DFT results

r²SCAN gives Th<sub>4</sub>CuAl<sub>7</sub> (Fmm2) an average volume per atom of 23.1 A^3/atom.